Task: estimate the PBEsol result for the (11$\bar{2}$0) facet of wurtzite silicon carbide (10.8 Å thick hydrogen-passivated film).
Answer: EA 2.40 eV

Q: What does HSE06@PBE give for tetragonal MoWS$_6$ in P4cc?
A: The computed bandgap energy is 1.48 eV.

Q: What does PBEsol give for the (110) facet of full-Heusler MnCo$_2$Si (5.9 Å thin film)?
A: The net spin moment is 1.04 μB per atom.

Task: estimate the PBEsol result for In2Ga2TeSe3 in Fmm2.
Answer: ΔH$_f$ -0.41 eV atom⁻¹